Computed values

DFT-r2SCAN predicts that W bicrystal (bcc) with C interstitial at its asymmetric Σ27 (1 -4 1)/(-11 -4 5) boundary, 35.4° (site ranked 1 of 77 by stability with a machine-learned interatomic potential (1 = most stable), 0.78 solute atoms/nm²) (remark: the solute changed the boundary's structure) has a shortest C-W distance of 2.11 Å, a Bader charge of the C solute of -1.65 e and a Voronoi volume of the C solute of 10.9 Å³.